Computed values

## BaNa₂GeSSe₃ (Cm, monoclinic), (001) biaxial strain, ε = +2%
HSE06 results
calculated lowest direct band-gap energy E_dir: 2.776 eV
directionally averaged hole effective mass (harmonic mean): 1.027 m_0
strain energy Es: 3.547 meV per atom
average in-plane stress (tensile positive): 0.947 GPa

## CoRh3P4S4 (R3)
rSCAN results
calculated lowest direct band-gap energy E_dir: 1.648 eV